Within r2SCAN+rVV10, C2/m Ni3Sn4(20-1) on P6/mmm LaCu2(10-11) is found to have a work of separation (WoS) of 2.40 J/m², a shortest distance across the interface of 2.45 Å and a contact potential difference of 1.29 eV.
Within r2SCAN+rVV10, an InAs(110)/Dy$_2$O$_3$(110) stack is found to have a work of separation (WoS) of 0.674 J/m², a shortest distance across the interface of 2.18 Å and an interfacial dipole energy of 1.70 eV.
Within r2SCAN+rVV10, R-3m Ge4As2Te7(0001) on Pnma SrGd2O4(001) is found to have a work of separation (WoS) of 0.472 J/m², a shortest distance across the interface of 2.83 Å and an interfacial dipole energy of 0.132 eV.
Within r2SCAN+rVV10, a Ta$_5$N$_6$(0001)/Au(111) stack is found to have a work of separation (WoS) of 3.00 J/m², a shortest distance across the interface of 2.82 Å and a contact potential difference of -1.29 eV.
a V$_2$C(110)/Ag(110) stack was studied in r2SCAN+rVV10, where its work of separation (WoS) equals 3.48 J/m², its shortest distance across the interface equals 2.67 Å and its contact potential difference equals -0.485 eV.
an AlInAs$_2$(001) [zincblende (100)]/IrP$_3$(100) stack was studied in r2SCAN+rVV10, where its work of separation (WoS) equals 1.10 J/m², its shortest distance across the interface equals 2.38 Å and its interfacial dipole energy equals -1.38 eV.
an Ag(111)/K$_2$SO$_4$(100) stack was studied in r2SCAN+rVV10 (remark: this method failed a lab check: work of separation), where its work of separation (WoS) equals 0.278 J/m².
Within r2SCAN+rVV10, Pm-3m SmRh(110) on Fm-3m CaO(100), fit 2 (remark: this method failed a lab check: work of separation) is found to have a work of separation (WoS) of 1.18 J/m².
Within r2SCAN+rVV10, a NbIr(110)/cubic TaN(100) stack is found to have a work of separation (WoS) of 3.77 J/m², a shortest distance across the interface of 2.12 Å and a contact potential difference of 1.50 eV.
Within r2SCAN+rVV10, a Cu$_2$ZnSiS$_4$(010)/CaIn$_2$P$_2$(0001) stack is found to have a work of separation (WoS) of 0.932 J/m², a shortest distance across the interface of 2.55 Å and an interfacial dipole energy of -0.142 eV.
Within r2SCAN+rVV10, Pnma NiSi(001) on Fm-3m CaSe(100) (remark: this method failed a lab check: work of separation) is found to have a work of separation (WoS) of 0.767 J/m².
Within r2SCAN+rVV10, Im-3m Nb(100) on Fm-3m CaSe(100) (remark: this method failed a lab check: work of separation) is found to have a work of separation (WoS) of 1.18 J/m².
Within r2SCAN+rVV10, a β-W(100)/Au(111) stack, fit 3 is found to have a work of separation (WoS) of 3.94 J/m², a shortest distance across the interface of 2.70 Å and a contact potential difference of -0.0610 eV.
Within r2SCAN+rVV10, a Ti$_2$AlC(0001)/Cu(110) stack, fit 4 is found to have a work of separation (WoS) of 4.04 J/m², a shortest distance across the interface of 2.49 Å and a contact potential difference of 0.226 eV.
Within r2SCAN+rVV10, a tetragonal PbTiO$_3$(100)/ZnSe(110) stack is found to have a work of separation (WoS) of 0.550 J/m², a shortest distance across the interface of 2.00 Å and an interfacial dipole energy of -0.499 eV.
Within r2SCAN+rVV10, a Cu$_2$SnTe$_3$(010)/AgInS$_2$(101) stack (remark: this method failed a lab check: work of separation) is found to have a work of separation (WoS) of 0.388 J/m².